DFT results

interstitial boron just below the copper (110) surface, 1.8 B nm⁻², minimum-energy site for 2.15 Å ≤ depth ≤ 4.3 Å / rev-vdW-DF2 / height of B relative to the top atomic plane of the clean surface -3.67 Å / B–Cu nearest-neighbour distance 1.95 Å / atoms-in-molecules (AIM) charge of boron -0.13 e
TiC (space group Fm-3m), interstitial chromium (Cr_i) diffusion / optB86b-vdW on r²SCAN geometries (remark: not checked against measurements) / migration barrier in all three dimensions 0.63 eV / transition-state solution energy of Cr, highest saddle, vs. elemental bulk Cr 7.22 eV
Si2N2O (space group Cmc21), substitutional vanadium impurity at the silicon site, total spin moment of 1 μB in the 0 charge state and 2 μB in the -1 charge state / r²SCAN + one-dimensional multiphonon theory with HSE06 coupling (remark: other routes probably dominate; such values missed their lab check badly, and real capture can be far faster) / σ_n (direct multiphonon, 300 K, q = 0) 1.8e-21 cm² / direct nonradiative multiphonon hole capture cross section at T = 300 K, initial charge state -1 2.8e-21 cm²
interstitial H near the HfO2/In-terminated InAs(001) interface, 7.1 Å into the InAs from interface 2, the lower cation-terminated (001) face of InAs against HfO2, bonded to 1 As at charge +1, bonded to 1 In at charge -1 / DFT (r2SCAN) (remark: one site in one model; its depth differs with its charge; the same calculation in HSE06 missed its lab check) / effective U for charge state 0 -0.89 eV
amorphous In-Ga-Zn oxide (In:Ga:Zn = 1:1:2), O atom (bonded to 2 In and 1 Zn; 3.36 Å from the defect) at an O vacancy holding one H (charge -1; as H on metal; the missing O was bonded to 2 In and 2 Zn; nearest metals Zn at 1.9 Å, In at 2.1 Å, Zn at 2.7 Å, In at 3.0 Å and Ga at 3.2 Å) / DFT (r2SCAN) (remark: such values missed their lab check; a learned potential made the glass; metals trap two of the electrons, and in HSE06 such forms are almost never as stable as charge +1) / C_Q (e²qQ/h) of ¹⁷O 4.41 MHz / EFG tensor asymmetry 0.20
one silicon atom on free-standing monolayer hexagonal BN with a four-atom pore made by removing one B and its three neighbours, where it comes down on the surface / HSE06-D3(BJ) on r²SCAN+rVV10 geometries (remark: bonds of the sheet break open) / calculated gap between the highest occupied and lowest unoccupied states at Γ for a sheet supercell of 68 atoms 2.71 eV
amorphous gallium-zinc oxide (5:1 Ga:Zn), O atom (bonded to 3 Ga at 1.84 to 1.95 Å), quenched, defect-free, sample ID 5 / LAK on r²SCAN geometries (remark: such values missed their lab check; a learned potential made the glass) / C_Q (e²qQ/h) of ¹⁷O 5.70 MHz
monoclinic HfO2 (space group P21/c), La on Hf's site next to interstitial Cu, charge +1, spin 1/2, about C1 symmetry, nucleus: Hf with 7 O at 2.06 to 2.21 Å and 1 Cu at 2.56 Å, 2.56 Å from the atom with the most spin / hybrid DFT (HSE06) / spin density integrated over the atom's Voronoi cell -0.005 electrons / d-projected spin magnetization within the atom's PAW sphere -0.004 electrons